When ordered Ga1.5Al0.5NP [#156] (-0.75% uniaxial strain along [11-20]) is calculated with r²SCAN, the volume is 15.5 Å³ per atom.

We ran EAM (force field) on CoPt2Pd2 [I4mm] and found that its volume is 14.0 Å³ per atom.